Computed values

Compound, Symmetry, Case, Functional, Calculated band gap [eV]
(11-20) trigonal Al3NiCoRh surface, #156, 8.2 Å film, GGA-PBEsol, 0.00